How well do first-principles methods describe YbAgSe2 (P212121)?

Density: calculated: r²SCAN+rVV10 7.62 g/cm³ | experiment: 7.64 g/cm³ (orthorhombic, AgErSe2 type, X-ray density)